Calculated properties

## In3PdSc8 [P6_3mc, #186]
r2SCAN results
cell volume per atom: 23 Å³/atom